First-principles data

LiU2O6 (No. 34)
functional: r2SCAN+U shifted to the HSE06 gap
static refractive index n(0): 2.12
high-frequency dielectric constant: 4.47
589 nm refractive index: 2.19
optical birefringence (λ → ∞): 0.074
Δn at 589 nm: 0.080
Abbe coefficient: 20

SrCa2MnBr8 (No. 10)
functional: r2SCAN+U+rVV10
density-of-states mass of conduction electrons: 3.2 m₀
NC (300 K): 1.5e+20 per cm³
energy separation to the next conduction band of the same spin: 0.02 eV
mh: 9.0 m₀
hole DOS effective mass: 10 m₀
valence band effective density of states Nv at 300 K: 7.9e+20 per cm³

C16H12N3O4Re (P-1)
functional: r2SCAN+rVV10
calculated direct band gap with SOC: 2.55 eV

C16H10O5 (Pc)
functional: hybrid DFT (HSE06)
calculated minimum direct band gap: 4.62 eV
calculated band gap with SOC: 4.29 eV